DFT results

Q: What does OFR2 give for Sc4Te5Se [C2] (remark: doubtful: it includes the strain energy of another functional's geometry)?
A: The mixing energy relative to Sc2Te3 and Sc2Se3 in the R-3c structure is 13.08 meV atom⁻¹.

Q: What does HSE06 give for Sc4TeSe5 [C2]?
A: The mixing energy relative to Sc2Te3 and Sc2Se3 in the R-3c structure is 15.99 meV atom⁻¹.